First-principles data

At the SOGGA11 level, NaLiCdSnTe₄ in I4̄ (remark: doubtful: the cell and its end members may not have kept one structure) shows a mixing enthalpy with respect to I4̄ Na₂CdSnTe₄ and I4̄ Li₂CdSnTe₄ of 3.226 meV per atom.